{"compound": "gaseous NBr3", "system": "name: nitrogen tribromide", "method": "ωB97M-V without VV10//ωB97X-D3(BJ)", "permanent dipole moment [D]": 0.59, "average static electronic dipole polarizability [Å³]": 11.6}
{"compound": "H_i in amorphous InGaZnO₄ with a low mass density of 5.24 g/cm³", "system": "sample-averaged", "method": "HSE06 hybrid DFT", "remark": "a learned potential made the glass; not checked against measurements; the RPA puts such levels lower in energy; some of its traps are shallow in r2SCAN, and may ionise in a larger cell", "(+1/-1) charge transition level below the conduction band minimum, between the most stable site of each charge state [eV]": -0.29}
{"compound": "RuAl", "space_group": "Pm-3m", "system": "randomly placed interstitial C atoms, 11.8 per 100 lattice sites", "method": "GGA-PBEsol", "typical nearest-neighbor distance d(C–C) [angstrom]": 3.58, "typical nearest-neighbor distance from C to Al [angstrom]": 1.93, "typical nearest-neighbor distance from C to Ru [angstrom]": 2.03, "typical nearest-neighbor distance d(Al–Al) [angstrom]": 2.71, "typical nearest-neighbor distance from Al to Ru [angstrom]": 2.52, "typical nearest-neighbor distance d(Ru–Ru) [angstrom]": 2.92}
{"compound": "single Zn atom on freestanding 1H-phase TaS₂ monolayer with two S vacancies on opposite faces at nearest sites", "method": "RPBE on rev-vdW-DF2 geometries", "remark": "the same calculation in r2SCAN+rVV10 missed its lab check", "E_b at the lowest-energy site, relative to the free atom (positive = bound) [eV]": 0.96, "E_TS (through-sheet penetration, free atom = 0) [eV]": 0.80, "lowest-energy-site energy with respect to an adatom on the pristine monolayer [eV]": -0.70, "energy relative to an adatom on the pristine sheet at the transition state for passing through [eV]": 1.06}
{"compound": "decomposition of surface-bound CHCH₂CH₂C to surface-bound CCH₂CH₂C and hydrogen adatom on Ir(111)", "method": "rev-vdW-DF2", "remark": "not checked against measurements", "ΔE_rxn (species adsorbed separately) [eV]": -0.63}
{"compound": "2×1-reconstructed Si(100) with both atoms of each dimer terminated by one H apiece", "system": "reaction Si(nPr)(OMe)3 → Si(nPr)(OMe)2* + OMe* (opening one of the surface's Si-Si bonds; Si(nPr)(OMe)3 = trimethoxy(propyl)silane), slab cell with a surface area of 1.18 nm²", "method": "optB88-vdW//r²SCAN+rVV10", "remark": "not checked against measurements", "energy of the adsorbed products relative to the separated reactants [eV]": -0.25}
{"compound": "fluorine-passivated β-Ga₂O₃(010) with 11.6 fluorine atoms per nm²", "system": "reaction Ga(OCH3)2* + F* + CH3OH(g) → Ga(OCH3)3* + HF(g) at a top Ga atom (originally bonded to 3 F and 2 O), A = 1.37 nm² per surface cell", "method": "rev-vdW-DF2//r²SCAN+rVV10", "remark": "not checked against measurements; a state may be metastable; the surface is metastable, as it has a lower form", "reaction energy of ligand uptake [eV]": 0.10}
{"compound": "amorphous SiO2 with 4.1 OH per nm²", "system": "inhibitor layer of HCOOH (bound by HCOOH + OH* → CHO2* + H2O), 1.45 nm² cell", "method": "HSE06-D3(BJ)//r²SCAN+rVV10", "remark": "r2SCAN+rVV10 missed its lab check on layers' densities and losses; one patch of a glass that a learned potential made; the full layer is unfavourable at 200 °C and 100 Pa; the slab has a lower form", "saturation coverage, until sites run out or further molecules gain over 0.6 eV less than the first [molecules per nm²]": 4.1}
{"compound": "T-phase (P4mm) BaTiO₃ (001) layer between two grounded Au (001) contacts", "system": "16 cation planes thick, ending in TiO2 below and BaO above, fcc Au strained to fit the film, abrupt single-domain model, polarized toward the top interface", "method": "r²SCAN+rVV10", "remark": "not checked against measurements; sensitive to the k-mesh; a band edge is near the Fermi level in r2SCAN+rVV10, so carriers may spill into the film", "D-field in the middle of the film [μC/cm2]": 35.6}
{"compound": "B substituting for one Mo atom at a depth of 1.1 Å in Si-terminated tetragonal MoSi₂(112)", "system": "B shifts off the site during geometry optimization", "method": "BEEF-vdW on rescaled rev-vdW-DF2 geometries", "remark": "the same calculation in rev-vdW-DF2 missed its lab check on pure metals; metastable, as a structure with a displaced host atom lies lower", "B-on-Mo defect formation energy E_f (chemical potentials: gas-phase BH₃ − 3/2 H₂ for B, elemental solid for Mo) [eV]": 3.12}
{"compound": "gaseous SnH2(CF3)", "system": "name: dihydrido(trifluoromethyl)tin", "method": "binary-encounter-Bethe (BEB) theory on Hartree-Fock orbitals with an ωB97M-V threshold", "remark": "not checked against measurements", "maximum total electron ionization cross section σ_max [Å²]": 8.36, "electron energy at the peak of the ionisation cross section [eV]": 88}
{"compound": "gaseous InMe(OEt)", "system": "name: ethoxo(methyl)indium", "method": "ωB97X-D3(BJ)", "Hirshfeld charge of the indium atom [e]": 0.44, "total Hirshfeld charge of the methyl group [e]": -0.13, "Hirshfeld charge on the ethoxy ligand [e]": -0.32, "Hirshfeld ρ_s(In)": 0.65, "sum of Hirshfeld atomic spin populations over the methyl ligand": 0.23, "integrated Hirshfeld spin density on the ethoxo ligand": 0.13}